{"compound": "interstitial water molecule (undissociated or as an OH pair) in a-Ga₂O₃", "system": "at a site beside a void where it rests at charge 0 as two hydroxyls, with O bonded to Ga at 1.89 Å, Ga at 2.10 Å, and O bonded to Ga at 1.87 Å, Ga at 1.90 Å", "method": "DFT (r2SCAN)", "remark": "a learned potential made the glass; not checked against measurements, and a related check on crystals missed; one site in one model; includes a lasting rearrangement of the glass", "E(2 OH) − E(intact molecule) [eV]": -0.64}